First-principles data

- AlCuAg₂Sc₄ (R-3m): r²SCAN+SOC density of states within about 0.4 eV of the Fermi energy 0.752 states/eV per atom